crystal  symmetry  case  functional  average surface energy [J m-2]  mean tensile surface stress τ (in-plane average) [N/m]
PrIrIn5  P4/mmm  (100) surface, ending in PrIrIn2 over 3 In and, on the other side, ending in 3 In over PrIrIn2  r2SCAN meta-GGA  0.98  1.7
Ag2GaBSe4  I-4, No. 82  (101)-oriented surface, Ag-terminated, with Se beneath and, on the other side, Se-terminated, with B beneath  r2SCAN meta-GGA  0.28  0.3
YCr2Al20  Fd-3m, No. 227  (100)-oriented surface, terminated by 4 Al, with Al beneath and, on the other side, terminated by 2 Al, with YAl4 beneath  r2SCAN meta-GGA  1.11  2.6
Sc3PdPt2In3  P-62m, No. 189  (11-20)-oriented surface, Sc-terminated, with PdPt2 beneath and, on the other side, terminated by 2 Sc, with In beneath  r2SCAN meta-GGA  1.49  -0.1